Simulation summary

With r2SCAN+rVV10, we obtain for Be-doped wurtzite ZnO with Be on 25% of cation sites ((0001) growth plane, -3% biaxial strain, disorder represented by a single quasi-random Zn36Be12O48 supercell) a mean internal parameter u of 0.3695.

Calculations on wurtzite Al0.75Sc0.25N co-doped with Be on 2.08% of cation sites and O on 2.08% of anion sites (fully relaxed, single Al35Sc12BeN47O SQS) with r2SCAN+rVV10 yield a mean internal parameter u of 0.3905.